| formula | space group | theory | result |
|---|---|---|---|
| HfSi₂O₆ | C2/c | r2SCAN | me* at 4° from c 2.6 mₑ; electron effective mass at 4° from the normal to the bc plane 11 mₑ; electron effective mass me* along the b direction 14 mₑ |
| P2O5 | Fdd2 | r2SCAN | electron effective mass me* along the b direction 0.46 mₑ; electron effective mass along a 0.51 mₑ; me*[001] 0.73 mₑ |
| C₃H₉N₃O₂ | P2₁2₁2₁ | r²SCAN+rVV10 | electron effective mass along a 2.3 mₑ; electron effective mass me* along the b direction 5.5 mₑ; me*[001] 24 mₑ |
| potassium tetrasilicate | P-1 | r2SCAN | effective mass mn* for electrons 25° away from [1−11] 0.54 mₑ; electron effective mass perpendicular to that direction 0.55 mₑ |